## (-111)-oriented monoclinic HfO2 after surface hydroxylation (2.3 × 10¹⁴ terminal and 2.3 × 10¹⁴ bridging OH groups/cm²), C atom (bonded to O and Co, and to O of the surface) of intact adsorbed Co(CO)3(NO), surface coverage 0.76 nm⁻²
PBEsol ΔSCF on r2SCAN+rVV10 geometries results
remark: its lab check passed, but had no case like this; a bond of the surface opens; less sure, as electrons probably drifted into a level that the hole pulls down
C 1s BE (vs. E_vac of the adsorbate-free surface, one-point calibration to experiment): 292.36 eV

## α-cristobalite SiO2(101) surface with 2.4 OSi(CH3)3 and 2.4 OH groups per nm², C atom (in a molecule with no bond to the surface; bonded to 2 H, N and C; one of 8 alike) of intact adsorbed Hf(NEt2)4, surface coverage 0.61 nm⁻²
r2SCAN ΔSCF on r2SCAN+rVV10 geometries results
remark: its lab check passed, but had no case like this; one of several forms of this termination
C 1s BE (vs. E_vac of the adsorbate-free surface, one-point calibration to experiment): 290.00 eV